Calculations on La2PdSi3 (P6/mmm) with DFT (r2SCAN) yield a plasma frequency of 2.95 eV, a rms Fermi velocity of 3.78 ×10⁵ m/s, a resistivity times mean free path of 22.5 ×10⁻¹⁶ Ω m², a lowest plasma frequency of 2.94 eV, a highest plasma frequency of 2.95 eV and a resistivity times mean free path along best axis of 21.5 ×10⁻¹⁶ Ω m².